First-principles data

amorphous HfO2 with 6.7 F per nm², ligand transfer F* + Si(CH3)3(NMe2) → NMe2* + SiF(CH3)3, which hands NMe2 to a top Hf atom (originally bonded to 5 F and 1 O), 1.19 nm² cell by ωB97M-V//r²SCAN+rVV10 (remark: not checked against measurements; one patch of a glass that a learned potential made; the surface is metastable, as it has a lower form) -> E_ads before reaction (negative = bound) -1.26 eV, energy of the adsorbed products relative to the separated reactants, before desorption -0.51 eV, ΔE_rxn (separated reactants → separated products, lowest-energy surface configuration found) -0.33 eV
α-cristobalite SiO2(101) with single silanols (one OH per surface Si) at 4.9 per nm², reaction O-Ru(C5H5)* + N2H4 → O-Ru(NHNH2)* + CpH (co-reactant's ligand exchange; following O-H* + RuCp2 → O-Ru(C5H5)* + CpH; the grafted Ru is bonded to one O and one OH of the surface), 1.63 nm² surface cell by r²SCAN+rVV10 -> Ru–N distance for the bond formed in the reaction, in the product 1.87 angstrom
the reaction CHCCCH* → CHCCC* + H* on Mo(321) by r²SCAN+rVV10//rev-vdW-DF2 (remark: not checked against measurements) -> reaction energy at infinite separation of the adsorbed species -0.41 eV
monoclinic ZrO2 in P21/c, substitutional As on the Zr site (As(Zr)), charge -2, spin 1/2, about C1 symmetry, nucleus: O with 3 Zr at 2.05 to 2.16 Å, 2.42 Å from the atom with the most spin by HSE (remark: this charge is never the stable one; the sign means little, as η is near 1) -> ¹⁷O quadrupole coupling constant 0.72 MHz, η_EFG 0.96
ZnGaInO4 in P2/m, F interstitial (F(i)), cations ordered, energetically most favourable configuration at each charge by DD-r²SCAN (remark: the same atoms are lower as another defect; the supercell may bias an open shell's anisotropy; not checked against measurements) -> algebraically smallest eigenvalue of Pij, the elastic dipole tensor, in the +1 charge state with EF at the valence-band edge (positive if the crystal expands) 12.8 eV, middle eigenvalue of the elastic dipole tensor, charge state +1, EF at the valence band maximum (positive for lattice expansion) 15.9 eV, elastic dipole tensor, max. principal value (q = +1, EF at VBM, > 0 for expansion) 19.1 eV
dissociation of adsorbed CH3CH2OH into adsorbed CH2CH2OH and H on Cl-precovered Rh(111) (6.0 Cl atoms per nm²), surface cell area 1.01 nm² by rev-vdW-DF2 -> carbon-hydrogen distance in the activated complex (bond being broken) 1.58 angstrom, rigid-slab imaginary frequency at the first-order saddle point, given as a positive number 884 cm-1, net Bader charge of the adsorbate at the transition state 0.08 e, ZPE(TS) − ZPE(reactant state) -0.16 eV
initially bare wurtzite ZnO(10-10) slab with 3.0 adsorbed HCl per nm², reaction HCl(g) → HCl(surface, split or whole), 1.34 nm² surface cell by HSE06//r²SCAN+rVV10 (remark: not checked against measurements) -> mean energy of reaction for building up this coverage from zero -2.10 eV, average ΔE of reaction over the coverage range from 1.5 per nm² to the present coverage -2.03 eV
nitrogen substituting for oxygen in amorphous indium zinc oxide with In:Zn = 1:1, O site with d(O–Zn) = 1.96 Å and d(O–In) = 2.02, 2.14 Å in the defect-free cell, εF at CBM, μ = ½E(N2) and ½E(O2) by r²SCAN (remark: a learned potential made the glass; not checked against measurements, and a related check on crystals missed; a single hole may be bound too weakly; one site in one model) -> formation energy at charge 0 4.50 eV